Crystal, Space group, System, Functional, "S (n-type, 10²⁰ cm⁻³, 300 K, constant τ) [μV/K]", Seebeck coefficient at 300 K and a hole concentration of 10²⁰ cm⁻³ in the constant relaxation time approximation [μV/K]
SrGa2As2, "P6_3/mmc, No. 194", "temperature: 300, doping: 20", a constant relaxation time in r²SCAN with spin-orbit coupling, -106, 37